Simulation summary

Within GGA-PBEsol, D019 Fe3Sn (non-spin-polarized) (remark: doubtful: it includes the strain energy of another functional's geometry) is found to have an energy relative to the ferromagnetic start of 367.9 meV per Fe atom. Within PW91, Ta3FeS6 in P6322 (no spin) (remark: doubtful: it includes the strain energy of another functional's geometry) is found to have an energy relative to the ferromagnetic start of 19.89 meV per Fe atom. Within AM05, LuFe6Ge3Si3 in P-6m2, no. 187 (non-spin-polarized) (remark: doubtful: it includes the strain energy of another functional's geometry) is found to have an energy relative to the ferromagnetic start of 111.0 meV per Fe atom. Within GGA-PBEsol, NaFeO2 in R-3m (no spin) (remark: doubtful: it includes the strain energy of another functional's geometry) is found to have an energy relative to the ferromagnetic start of -3.16 meV per Fe atom. Within GGA-PBEsol, Fe2CO in R-3m (spins alternating (11-20) planes) (remark: doubtful: it includes the strain energy of another functional's geometry) is found to have an energy relative to the ferromagnetic start of 59.98 meV per Fe atom. Within GGA-PBE, Fe6GaBi in P-6m2, no. 187 (non-spin-polarized) (remark: doubtful: it includes the strain energy of another functional's geometry) is found to have an energy relative to the ferromagnetic start of 411.4 meV per Fe atom. Within GGA-PBEsol, BiPFe2O6 in R3m, no. 160 (non-spin-polarized) (remark: doubtful) is found to have an energy relative to the ferromagnetic start of 290.4 meV per Fe atom. Within PBE+U, SbFeO3 in R3c (spins alternating (0001) planes) (remark: doubtful: it includes the strain energy of another functional's geometry) is found to have an energy relative to the ferromagnetic start of -945.5 meV per Fe atom. Within optB88-vdW, CsFe2SiAs in I4mm, no. 107 (non-spin-polarized) (remark: doubtful: it includes the strain energy of another functional's geometry) is found to have an energy relative to the ferromagnetic start of 108.3 meV per Fe atom. Within GGA-PBE, Na2FeCdAs2 in P-4m2 (no spin) (remark: doubtful: it includes the strain energy of another functional's geometry) is found to have an energy relative to the ferromagnetic start of 843.5 meV per Fe atom.